Simulation summary

[r2SCAN+rVV10] amorphous Si3N4 with 4.3 NH2 and 4.3 NH per nm², Mo(CO)6 adsorbed on a full inhibitor layer of benzotriazole (bound by benzotriazole + NH2* → C6H4N3* + NH3; 3.4 per nm²), 1.16 nm² cell (remark: not checked against measurements; one patch of a glass that a learned potential made; the slab has a lower form): molecular adsorption energy (negative if bound) = -0.64 eV
[r2SCAN meta-GGA] Si substituting for W at the coincidence interface of tetragonal WSi₂(110) with Ti-terminated TiN(111), substituting on the most compressed W site, one antisite atom per 0.71 nm², matched at 4:9 surface cells, rotated by 0.2°, TiN strained by 1.2% and 0.4% (remark: not checked against measurements; an idealized interface, with no sites tried inside the TiN): segregation energy from a substitutional site in bulk WSi2 (negative if bound) = -0.82 eV